First-principles data

SnMgBa in P4/nmm by DFT (PBEsol) → shear elastic modulus 21 GPa, Young's modulus E 53 GPa
Mg3MoN4 in I-43m by hybrid DFT (HSE06) → calculated VBM–CBM gap 2.0 eV
HfSiO4 in I41/amd, O vacancy by r2SCAN, against HSE06's band edges → position of the defect's donor level below E_CBM 4.18 eV, acceptor ionization energy 6.24 eV, deepest defect level measured from the nearest band edge 3.06 eV
Cs8Fe8SnSi15O48 in P1, gap: HSE06, wavelength: 589, thickness: 500 by r2SCAN+U with independent particles and HSE06's gap, at long wavelengths → independent-particle refractive index in the long-wavelength limit 1.62, long-wavelength birefringence in the independent-particle approximation 0.004